## WPd5Cu4 [P4/mmm, no. 123], (101) facet, 11.0 Å thick layer
HISS results
remark: doubtful: it includes the strain energy of another functional's geometry
γ_surf: 1.71 J m⁻²

## LuZnSn2 [P4/nmm, no. 129], (100) facet, 8.5 Å thick layer
r2SCAN results
mean density of states in a window of roughly ±0.2 eV centred on E_F: 0.463 states/eV per atom

## Hf2CrSi2 [P4/mbm, no. 127], neutral vacancy on the Hf sublattice (V_Hf), relative to the pure elements, supercell of 30 atoms
PBEsol results
defect formation energy: 4.02 eV

## AsSe2 [C2/m, no. 12], atomically thin sheet, 1 monolayer
r2SCAN+D3(BJ) results
enthalpy of formation: 0.03 eV per atom

## CaPt3B [P-6m2]
PBEsol results
mean density of states in a window of roughly ±0.4 eV centred on E_F: 0.217 states/eV per atom

## Ca3La2 [R-3m, no. 166], (11-20) facet, 5.6 Å thick layer
HISS results
remark: doubtful: it includes the strain energy of another functional's geometry
γ_surf: 0.67 J m⁻²

## Sc2Zr2BiAs [I4mm, no. 107], Pb replacing Bi (Pb_Bi), 1/5 substitution
r2SCAN results
cell parameter a: 4.097 angstrom
lattice parameter c: 15.77 angstrom
⟨d_NN⟩ (dopant site, 9-fold coordination): 3.019 angstrom
relative change in mean atomic volume: -0.011 %

## BaScAuSe3 [Cmcm, no. 63], La replacing Ba (La_Ba), 1/6 substitution
r2SCAN results
cell parameter a: 4.156 angstrom
unit-cell parameter b: 13.92 angstrom
lattice parameter c: 10.44 angstrom
⟨d_NN⟩ (dopant site, 10-fold coordination): 3.345 angstrom
relative change in mean atomic volume: -1.184 %

## Ba2SrGe6 [Immm, no. 71], Ta replacing Sr (Ta_Sr), 1/4 substitution
r2SCAN+SOC results
mean density of states in a window of roughly ±0.4 eV centred on E_F: 0.254 states/eV per atom

## YAl, thin (001)-oriented layer, around 11 angstroms thick, outermost aluminum swapped out for indium
MGGAC results
electron work function: 3.74 eV

## Sr3VSi2O8 [P-3m1, no. 164], neutral vacancy on the Sr sublattice (v_Sr) (6-fold site), 42-atom supercell
HSE06 results
remark: doubtful
calculated max. energy gap near E_F: 1.830 eV

## Ti3Cr3CN5 [P3m1, no. 156], B replacing N (B_N) (site 1 of 5), 1/20 substitution
HSE06 results
remark: not the ground state; doubtful: the cell isn't fully relaxed
substitutional energy: 2.33 eV

## Tl2GeS3 [P-1, no. 2]
vdW-DF results
calculated max. energy gap near E_F: 1.550 eV
calculated gap between the highest occupied and lowest unoccupied levels: 1.550 eV
expt.: band gap = 2.3 eV

## Zr2O [P42/mnm, no. 136], (001) facet, 8.1 Å thick layer
r2SCAN results
mean nearest-neighbor separation: 2.157 angstrom
geometric slab thickness excluding atomic radii: 6.513 angstrom
separation of the closest pair of atoms: 2.073 angstrom

## CsMnO6At [P312, no. 149]
HSEsol results
remark: doubtful
calculated max. energy gap near E_F: 1.972 eV

## BaBi2O4 [C2/m, no. 12], atomically thin sheet, layer count 2
HISS+SOC results
electron affinity: 1.65 eV

## pseudobrookite-type FeTi2O5
PBEsol0 results
calculated gap between the highest occupied and lowest unoccupied levels: 2.403 eV
maximum atom-resolved spin moment: 3.529 μ_B

## Ti3GaC [P4/mbm, no. 127], (100) facet, 11.6 Å thick layer
mBEEF results
electron work function: 2.72 eV

## ordered Hg0.5Zn0.5Te [P3m1, no. 156]
PBEsol results
G_H: 17.16 GPa
Young's modulus (Voigt–Reuss–Hill average): 45.61 GPa
single-crystal elastic constant C11: 66.51 GPa
single-crystal elastic constant C12: 34.63 GPa
single-crystal elastic constant C13: 28.42 GPa
single-crystal elastic constant C33: 85.74 GPa

## BaPdZn2 [Cmcm, no. 63], (001) facet, 11.3 Å thick layer
r2SCAN results
mean density of states in a window of roughly ±0.2 eV centred on E_F: 0.463 states/eV per atom

## In3GaAs2Sb2 [C2/m]
r2SCAN-L results
remark: doubtful: it includes the strain energy of another functional's geometry
enthalpy of formation: -0.03 eV per atom

## Cd6STe5 [C222], neutral S-on-Te antisite (site 1 of 3), 24-atom cell
evGW0@r2SCAN results
calculated max. energy gap near E_F: 1.160 eV
calculated gap between the highest occupied and lowest unoccupied levels: 1.160 eV

## GeTe2 [I-42d, no. 122]
MACE-MPA-0 (machine-learned potential) results
remark: doubtful: it relaxed to a cell whose proportions differ from the given one's by over 8%
incompressibility: 15 GPa

## BaAg2Bi2 [P-1, no. 2], Pb replacing Ag (Pb_Ag) (6-fold site), 1/12 substitution
r2SCAN+rVV10+SOC results
mean density of states in a window of roughly ±0.4 eV centred on E_F: 0.291 states/eV per atom

## Pb2CdI6 [P-31m, no. 162]
PET-OMAD-S+D3(BJ) (machine-learned potential) results
G_H: 7.68 GPa
Young's modulus (Voigt–Reuss–Hill average): 20.29 GPa
single-crystal elastic constant C11: 30.99 GPa
single-crystal elastic constant C12: 11.83 GPa
single-crystal elastic constant C13: 13.86 GPa
single-crystal elastic constant C33: 28.34 GPa

## Pt7Cu [Fm-3m, no. 225], Pd replacing Pt (Pd_Pt) (next to 12 Pt), 1/28 substitution
r2SCAN results
cell parameter a: 7.802 angstrom
⟨d_NN⟩ (dopant site, 12-fold coordination): 2.756 angstrom
relative change in mean atomic volume: -0.122 %

## Cu2HgSnSe3S [Cm, no. 8]
PBEsol results
formation energy referenced to the I-42m phases of Cu2HgSnSe4 and Cu2HgSnS4: 1.517 meV atom⁻¹

## ScBN2 [P3m1]
LDA results
remark: doubtful: it includes the strain energy of another functional's geometry
enthalpy of formation: -1.01 eV per atom

## CaAg2Sn [Pmmn, no. 59], Hf replacing Ca (Hf_Ca), 1/8 substitution
r2SCAN results
substitutional energy: 1.80 eV

## Si4C [Imm2, no. 44], Bi replacing Si (Bi_Si) (site 2 of 5), 1/40 substitution
r2SCAN results
substitutional energy: 3.32 eV

## Mg2Sc3Pt3 [P63/mcm, no. 193], Pd replacing Pt (Pd_Pt), 1/12 substitution
PBEsol results
substitutional energy: 0.73 eV

## Ru3Pd2Ni3Ge8 [Pm, no. 6], neutral Ge antisite on the Ni site (Ge_Ni) (site 2 of 3), relative to the pure elements, supercell of 32 atoms
r2SCAN+rVV10 results
defect formation energy: 2.57 eV